Computed values

HSE06 ΔSCF on r²SCAN+rVV10 geometries run on OH-terminated amorphous Ta2O5 (4.7 OH nm⁻²), N atom (in C4H14N2OZr; bonded to H, 2 C and Zr; donating an H bond to O) of the adsorbed product of the step O-Zr(NMe2)3* + H2O → O-Zr(NMe2)2(OH)* + HNMe2 (earlier: Zr(NMe2)4 binds at O-H and loses NMe2 as HNMe2), at a coverage of 0.79/nm² (remark: its lab check passed, but had no case like this; one small patch, and a learned potential made the glass; the surface is metastable, as it has a lower form; one NMe2 had taken a further hydrogen beforehand, which the equation doesn't show; the product may have lower forms) finished: EB(N 1s) (adsorbate-free surface E_vac = 0, calibrated to one experimental line) = 404.84 eV
PBEsol ΔSCF on r²SCAN+rVV10 geometries run on bare CoSi2(111), ending in a Si-Co-Si trilayer, N atom (bonded to H and 2 C, and to Si of the surface) of intact adsorbed HNEtMe, coverage 0.91 per nm² (remark: its lab check passed, but had no case like this) finished: N 1s core-level binding energy relative to EF (calibrated against one experimental peak) = 400.68 eV
PBEsol ΔSCF on r²SCAN+rVV10 geometries run on HfO2(-111) (monoclinic, hydroxylated, 2.3 terminal OH + 2.3 bridging OH + 2.3 H2O per nm²), N atom (in C8H24N4Ta; bonded to 2 C and Ta; one of 3 alike) of the adsorbed product of the step O-H* + Ta(NMe2)5 → O-Ta(NMe2)4* + HNMe2, at a coverage of 0.76/nm² (remark: its lab check passed, but had no case like this; the product may have lower forms) finished: EB(N 1s) (adsorbate-free surface E_vac = 0, calibrated to one experimental line) = 402.79 eV
HSE06 ΔSCF on r²SCAN+rVV10 geometries run on amorphous SiO2 with 4.1 F per nm², N atom (bonded to 2 C and Hf, and to Si of the surface) of intact adsorbed HfCp(NMe2)3, coverage 0.69 per nm² (remark: its lab check passed, but had no case like this; one small patch, and a learned potential made the glass; the surface is metastable, as it has a lower form) finished: EB(N 1s) (adsorbate-free surface E_vac = 0, calibrated to one experimental line) = 405.08 eV
r²SCAN ΔSCF on r²SCAN+rVV10 geometries run on clean (10-10) surface of β-Si3N4, surface N atom (bonded to 3 Si; 2.0 Å below the adsorbate-free surface's top heavy atom; one of 2 alike) beside reacted AlMe3 (split into CH3Al (on N) and 2 × CH3 (on Si)), at a coverage of 0.76/nm² (remark: its lab check passed, but had no case like this; other products may be lower) finished: EB(N 1s) (adsorbate-free surface E_vac = 0, calibrated to one experimental line) = 403.38 eV, N 1s relative binding energy (substrate line set to zero) = -0.14 eV, N 1s CLS in the initial-state approximation, relative to the substrate peak = -0.01 eV, final-state term of ΔEB(N 1s) relative to the substrate peak = -0.13 eV
PBEsol ΔSCF on r²SCAN+rVV10 geometries run on AlN(10-10), with one NH2 on each top Al and one H on each top N, surface N atom (bonded to H and Al, and to Zr of the adsorbate; accepting an H bond from N, donating an H bond to N; level with the adsorbate-free surface's top heavy atom) beside the adsorbed product of the step N-H* + ZrCp(NMe2)3 → N-Zr(C5H5)(NMe2)2* + HNMe2, coverage 1.08 per nm² (remark: its lab check passed, but had no case like this; the product may have lower forms) finished: EB(N 1s) (adsorbate-free surface E_vac = 0, calibrated to one experimental line) = 399.91 eV, N 1s relative binding energy (substrate line set to zero) = -1.03 eV
PBEsol ΔSCF on r²SCAN+rVV10 geometries run on amorphous Si2N2O terminated with 1.7 NH2, 3.4 OH and 3.4 NH per nm², surface N atom (bonded to 2 H and 2 Si; donating an H bond to N, donating an H bond to O, donating an H bond to S; 2.1 Å below the adsorbate-free surface's top heavy atom) beside reacted MeSO3H (split into CH3O3S (with no bond to the surface) and H (on N)), at a coverage of 0.85/nm² (remark: its lab check passed, but had no case like this; one small patch, and a learned potential made the glass; the surface is metastable, as it has a lower form; other products may be lower) finished: EB(N 1s) (adsorbate-free surface E_vac = 0, calibrated to one experimental line) = 404.25 eV, N 1s relative binding energy (substrate line set to zero) = 1.96 eV
PBEsol ΔSCF on r²SCAN+rVV10 geometries run on Ru(0001)-(2×2) with 0.25 ML of O in hcp sites, N atom (bonded to 2 C and Si) of intact adsorbed SiH2(NEt2)2, at a coverage of 0.57/nm² (remark: its lab check passed, but had no case like this; partly dissociated, with a bond stretched by over 18%; at best metastable, as a reacted form is lower; a bond of the surface opens) finished: N 1s core-level binding energy relative to EF (calibrated against one experimental peak) = 398.23 eV
r²SCAN ΔSCF on r²SCAN+rVV10 geometries run on hydroxylated α-Al2O3(0001), with 15.3 bridging OH per nm², N atom (in a molecule with no bond to the surface; bonded to H, N and C; donating an H bond to O) of intact adsorbed benzotriazole, coverage 0.73 per nm² (remark: its lab check passed, but had no case like this) finished: EB(N 1s) (adsorbate-free surface E_vac = 0, calibrated to one experimental line) = 405.15 eV
r²SCAN ΔSCF on r²SCAN+rVV10 geometries run on uncovered (111) face of copper, N atom (bonded to 2 C and Ge; N-C 1.44 to 1.45 Å, N-Ge 1.82 Å; one of 2 alike) of intact adsorbed Ge(NMe2)4, at a coverage of 1.14/nm² (remark: its lab check passed, but had no case like this; the hole is probably overscreened in this small cell) finished: N 1s core-level binding energy relative to EF (calibrated against one experimental peak) = 399.40 eV
PBEsol ΔSCF on r²SCAN+rVV10 geometries run on bare β-Ga2O3(010), N atom (in H8NSi3; bonded to 3 Si, and to Ga of the surface) of reacted trisilylamine (split into H8NSi3 (on Ga and O) and H (on Ga)), coverage 0.73 per nm² (remark: its lab check passed, but had no case like this; the surface is metastable, as it has a lower form; other products may be lower) finished: EB(N 1s) (adsorbate-free surface E_vac = 0, calibrated to one experimental line) = 405.03 eV